Calculated properties

polar orthorhombic (Pca21) Hf0.5Zr0.5O2 with Cr on 12.5% of the cation sites and compensating vacancies on 3.12% of the O sites, fully relaxed Hf14Zr14Cr4O62 supercell, one special quasi-random structure by PBEsol (remark: not checked against measurements) -> Hill-averaged bulk modulus 187 GPa, Hill average of the shear modulus, μH 90 GPa
Si-doped polar orthorhombic (Pca2_1) ZrO2 with Si on 3.12% of the cation sites and uncompensated vacancies on 3.12% of the O sites, fully relaxed Zr31SiO62 supercell, one special quasi-random structure by r2SCAN+rVV10 (remark: not checked against measurements) -> Hill-averaged bulk modulus 202 GPa, Hill average of the shear modulus, μH 100 GPa
polar orthorhombic (Pca21) ZrO2 with Lu on 18.8% of the cation sites and compensating vacancies on 4.69% of the O sites, fully relaxed Zr26Lu6O61 supercell, one special quasi-random structure by HSE06 (remark: not checked against measurements; the polar phase is strongly distorted) -> Hill-averaged bulk modulus 188 GPa, Hill average of the shear modulus, μH 83 GPa
HfO2 in the monoclinic P21/c phase with cation-site fractions of 3.12% Y and 3.12% Gd and a compensating O-site vacancy fraction of 1.56%, fully relaxed Hf30YGdO63 supercell, one special quasi-random structure by r2SCAN+rVV10 (remark: not checked against measurements) -> Hill-averaged bulk modulus 185 GPa, Hill average of the shear modulus, μH 98 GPa
Ge-doped polar orthorhombic (Pca2_1) ZrO2 with Ge on 3.12% of the cation sites and uncompensated vacancies on 1.56% of the O sites, fully relaxed Zr31GeO63 supercell, one special quasi-random structure by PBEsol (remark: not checked against measurements) -> Hill-averaged bulk modulus 192 GPa, Hill average of the shear modulus, μH 97 GPa
monoclinic (P21/c) ZrO2 with Gd on 18.8% of the cation sites and compensating vacancies on 4.69% of the O sites, stress-free, one quasi-random Zr26Gd6O61 cell by r2SCAN+rVV10 (remark: not checked against measurements) -> Hill-averaged bulk modulus 174 GPa, Hill average of the shear modulus, μH 79 GPa
Si-doped polar orthorhombic (Pca2_1) Hf0.5Zr0.5O2 with Si on 3.12% of the cation sites and uncompensated vacancies on 1.56% of the O sites, fully relaxed Zr16Hf15SiO63 supercell, one special quasi-random structure by LDA (remark: not checked against measurements) -> Hill-averaged bulk modulus 208 GPa, Hill average of the shear modulus, μH 107 GPa
ZrO2 (polar orthorhombic, Pca2_1) with Sc on 6.25% of cation sites and O-site vacancies of which 1.56% of O sites are compensating and 3.12% uncompensated, fully relaxed Zr30Sc2O61 supercell, one special quasi-random structure by HSE06 (remark: not checked against measurements) -> Hill-averaged bulk modulus 200 GPa, Hill average of the shear modulus, μH 97 GPa
monoclinic HfO2, space group P21/c, with Lu on 12.5% and Ta on 12.5% of cation sites, fully relaxed Hf24Lu4Ta4O64 supercell, one special quasi-random structure by r2SCAN+rVV10 (remark: not checked against measurements) -> Hill-averaged bulk modulus 177 GPa, Hill average of the shear modulus, μH 100 GPa
Pca2₁ ZrO2 with Y on 6.25% and Ta on 6.25% of the cation sites, fully relaxed Zr28Y2Ta2O64 supercell, one special quasi-random structure by HSE06 (remark: not checked against measurements) -> Hill-averaged bulk modulus 203 GPa, Hill average of the shear modulus, μH 106 GPa
polar orthorhombic (Pca21) ZrO2 with La on 12.5% of the cation sites, Ce on 6.25% of the cation sites and compensating vacancies on 3.12% of the O sites, stress-free, one quasi-random Zr26La4Ce2O62 cell by PBEsol (remark: not checked against measurements; the polar phase is strongly distorted) -> Hill-averaged bulk modulus 195 GPa, Hill average of the shear modulus, μH 80 GPa
polar orthorhombic HfO2 containing Ce on 12.5% of the cation sites in a planar arrangement, adjacent cation planes normal to the b axis being filled in turn, Hf28Ce4O64 cell at its equilibrium lattice parameters by r2SCAN (remark: not checked against measurements) -> Hill-averaged bulk modulus 212 GPa, Hill average of the shear modulus, μH 105 GPa
polar orthorhombic (Pca21) HfO2 with Sc on 3.12% of the cation sites and Nb on 3.12% of the cation sites, stress-free, one quasi-random Hf30ScNbO64 cell by r2SCAN (remark: not checked against measurements) -> Hill-averaged bulk modulus 217 GPa, Hill average of the shear modulus, μH 117 GPa
Zr-doped monoclinic HfO2 (P21/c) with 50% of cation sites substituted, fully relaxed Hf16Zr16O64 supercell, one special quasi-random structure by r2SCAN+rVV10 (remark: not checked against measurements) -> Hill-averaged bulk modulus 181 GPa, Hill average of the shear modulus, μH 99 GPa
charge-compensated Sc-doped tetragonal HfO2 (P42/nmc) with Sc on 6.25% of cation sites and vacancies on 1.56% of O sites, fully relaxed Hf30Sc2O63 supercell, one special quasi-random structure by r2SCAN+rVV10 (remark: not checked against measurements) -> Hill-averaged bulk modulus 189 GPa, Hill average of the shear modulus, μH 47 GPa
Pca2₁ Hf0.5Zr0.5O2 with Sc on 12.5% and Ta on 12.5% of the cation sites, fully relaxed Hf12Zr12Sc4Ta4O64 supercell, one special quasi-random structure by r2SCAN (remark: not checked against measurements) -> Hill-averaged bulk modulus 199 GPa, Hill average of the shear modulus, μH 109 GPa
Pca2₁ ZrO2 with Al on 6.25% and W on 3.12% of the cation sites, fully relaxed Zr29Al2WO64 supercell, one special quasi-random structure by r2SCAN (remark: not checked against measurements; uncertain, as one strain is very soft) -> Hill-averaged bulk modulus 176 GPa, Hill average of the shear modulus, μH 81 GPa
monoclinic (P21/c) Hf0.5Zr0.5O2 with Sn on 6.25% of the cation sites, stress-free, one quasi-random Hf15Zr15Sn2O64 cell by r2SCAN+rVV10 (remark: not checked against measurements) -> Hill-averaged bulk modulus 177 GPa, Hill average of the shear modulus, μH 94 GPa
Ce-doped monoclinic HfO2 (P21/c) with 3.12% of cation sites substituted, fully relaxed Hf31CeO64 supercell, one special quasi-random structure by r2SCAN+rVV10 (remark: not checked against measurements) -> Hill-averaged bulk modulus 185 GPa, Hill average of the shear modulus, μH 101 GPa
monoclinic P21/c HfO2 with 12.5% cation-site Nd doping and 3.12% of O sites vacant for charge compensation, fully relaxed Hf28Nd4O62 supercell, one special quasi-random structure by r2SCAN+rVV10 (remark: not checked against measurements) -> Hill-averaged bulk modulus 184 GPa, Hill average of the shear modulus, μH 89 GPa
tetragonal (P42/nmc) HfO2 with Sn on 3.12% of the cation sites, stress-free, one quasi-random Hf31SnO64 cell by r2SCAN+rVV10 (remark: not checked against measurements) -> Hill-averaged bulk modulus 198 GPa, Hill average of the shear modulus, μH 67 GPa
monoclinic Hf0.5Zr0.5O2, space group P21/c, with Al on 12.5% and W on 6.25% of cation sites, fully relaxed Hf13Zr13Al4W2O64 supercell, one special quasi-random structure by r2SCAN+rVV10 (remark: not checked against measurements) -> Hill-averaged bulk modulus 204 GPa, Hill average of the shear modulus, μH 83 GPa
polar orthorhombic (Pca21) HfO2 with Gd on 6.25% of the cation sites and compensating vacancies on 1.56% of the O sites, fully relaxed Hf30Gd2O63 supercell, one special quasi-random structure by LDA (remark: not checked against measurements) -> Hill-averaged bulk modulus 227 GPa, Hill average of the shear modulus, μH 109 GPa
charge-compensated Pb-doped tetragonal HfO2 (P42/nmc) with Pb on 3.12% of cation sites and vacancies on 1.56% of O sites, fully relaxed Hf31PbO63 supercell, one special quasi-random structure by r2SCAN+rVV10 (remark: not checked against measurements; the tetragonal cell is distorted, and is tetragonal only on average) -> Hill-averaged bulk modulus 213 GPa, Hill average of the shear modulus, μH 84 GPa
polar orthorhombic (Pca21) Hf0.5Zr0.5O2 with Ga on 6.25% of the cation sites and compensating vacancies on 1.56% of the O sites, fully relaxed Hf15Zr15Ga2O63 supercell, one special quasi-random structure by r2SCAN+rVV10 (remark: not checked against measurements) -> Hill-averaged bulk modulus 206 GPa, Hill average of the shear modulus, μH 97 GPa
monoclinic P21/c Hf0.5Zr0.5O2 with 6.25% cation-site Sr doping and 3.12% of O sites vacant for charge compensation, fully relaxed Hf15Zr15Sr2O62 supercell, one special quasi-random structure by r2SCAN+rVV10 (remark: not checked against measurements) -> Hill-averaged bulk modulus 162 GPa, Hill average of the shear modulus, μH 90 GPa
tetragonal (P42/nmc) ZrO2 with Fe on 18.8% of the cation sites and compensating vacancies on 4.69% of the O sites, stress-free, one quasi-random Zr26Fe6O61 cell by r2SCAN+rVV10 (remark: not checked against measurements; the tetragonal cell is distorted, and is tetragonal only on average) -> Hill-averaged bulk modulus 190 GPa, Hill average of the shear modulus, μH 69 GPa
monoclinic HfO2, space group P21/c, with Mg on 6.25% and Ta on 12.5% of cation sites, fully relaxed Hf26Ta4Mg2O64 supercell, one special quasi-random structure by r2SCAN+rVV10 (remark: not checked against measurements) -> Hill-averaged bulk modulus 187 GPa, Hill average of the shear modulus, μH 100 GPa
Pca2_1 HfO2:(Gd,Si) with 12.5% Gd and 6.25% Si on the cation sublattice and 3.12% charge-compensating V_O on the O sublattice, fully relaxed Hf26Gd4Si2O62 supercell, one special quasi-random structure by r2SCAN+rVV10 (remark: not checked against measurements; the polar phase is strongly distorted) -> Hill-averaged bulk modulus 95 GPa, Hill average of the shear modulus, μH 78 GPa
charge-compensated Er-doped tetragonal Hf0.5Zr0.5O2 (P42/nmc) with Er on 6.25% of cation sites and vacancies on 1.56% of O sites, fully relaxed Hf15Zr15Er2O63 supercell, one special quasi-random structure by r2SCAN+rVV10 (remark: not checked against measurements) -> Hill-averaged bulk modulus 200 GPa, Hill average of the shear modulus, μH 72 GPa
polar orthorhombic (Pca21) ZrO2 with Ga on 6.25% of the cation sites and F on 3.12% of the anion sites, stress-free, one quasi-random Zr30Ga2O62F2 cell by r2SCAN (remark: not checked against measurements) -> Hill-averaged bulk modulus 188 GPa, Hill average of the shear modulus, μH 94 GPa
monoclinic P21/c ZrO2 with 12.5% cation-site Sm doping and 3.12% of O sites vacant for charge compensation, fully relaxed Zr28Sm4O62 supercell, one special quasi-random structure by r2SCAN+rVV10 (remark: not checked against measurements) -> Hill-averaged bulk modulus 175 GPa, Hill average of the shear modulus, μH 82 GPa